Calculated properties

## rhombohedral HfTeH2(11-20) surface (R3m), film thickness 10.6 Å
sX-LDA results
ionization potential: 5.25 eV